At the PBEsol+SOC level, tetragonal TiAgCu$_{2}$ (I4/mmm) (cell parameters taken from TiRhCu$_{2}$) shows a N(E) within ~0.2 eV of E$_{F}$ of 0.828 states/eV per atom and a mean carrier speed at the Fermi energy of 2.493 10⁵ m/s.
At the rev-vdW-DF2 level, tetragonal strontium thioaluminate (SrAl$_{2}$S$_{4}$) (I422) (remark: doubtful) shows an average electron effective mass of 0.31 m0.
At the HSE level, tetragonal PdIn$_{2}$ (I4/mcm) shows a V/N of 20.6 Å³ per atom.
According to PET-MAD-S 1.6 (machine-learned potential), trigonal KInO$_{2}$ (P$\bar{3}$m1) has a lowest zone-centre optic mode frequency (negative when imaginary) of 81.51 1/cm, an average lattice thermal conductivity at 300 K of 9.934 W/(m K), an in-plane (⊥ c) lattice thermal conductivity at 300 K of 11.76 W/(m K), a c-axis lattice thermal conductivity at 300 K of 6.285 W/(m K) and an isotopically pure lattice thermal conductivity κ$_{pure}$ at 300 K, averaged over x, y and z of 9.975 W/(m K).